According to GGA-PBE, CrO3 (space group Ama2) (remark: doubtful: the k-points may have missed a band edge, or a crossing of bands) has an electron effective mass of 6.85 m₀.